{"formula": "cubic PtGeSe", "sg": "P213", "xc": "HSE06", "E_form [eV/atom]": -0.7}
{"formula": "tetragonal Ti2As", "sg": "I4/mmm", "xc": "r²SCAN", "E_form [eV/atom]": -0.9}
{"formula": "TaSe2", "case": "sheet", "xc": "PET-OMat-S (machine-learned potential)", "remark": "doubtful: it includes the strain energy of another functional's geometry", "E_form [eV/atom]": -0.8}
{"formula": "monoclinic Sr2Li2BiSbTe6", "sg": "Pm", "case": "1/1 superlattice", "xc": "PBEsol", "E_form [eV/atom]": -0.8}
{"formula": "monoclinic HfZrTi2Te8", "sg": "P2/m", "case": "1/1 superlattice", "xc": "rev-vdW-DF2", "E_form [eV/atom]": -0.8}
{"formula": "monoclinic CoNiSi2", "sg": "P21", "xc": "LDA", "remark": "doubtful: it includes the strain energy of another functional's geometry", "E_form [eV/atom]": -0.6}
{"formula": "tetragonal Zr2Rh", "sg": "I4/mmm", "xc": "r²SCAN", "E_form [eV/atom]": -0.6}
{"formula": "tetragonal ErVS4", "sg": "I41/amd", "xc": "SevenNet-l3i5 (machine-learned potential)", "E_form [eV/atom]": -1.1}
{"formula": "TaNb5", "sg": "P-3m1", "xc": "PBEsol", "E_form [eV/atom]": 0.0}
{"formula": "orthorhombic molybdenum diarsenide (MoAs2)", "sg": "Cmc21", "xc": "LDA", "remark": "doubtful: it includes the strain energy of another functional's geometry", "E_form [eV/atom]": -0.3}
{"formula": "trigonal HfRh2AsP", "sg": "P-3m1", "case": "2/2 superlattice", "xc": "r²SCAN", "E_form [eV/atom]": -0.9}
{"formula": "IrFe2Co2Ni", "sg": "P21", "case": "2 + 2 superlattice", "xc": "PET-OMat-S (machine-learned potential)", "E_form [eV/atom]": 0.0}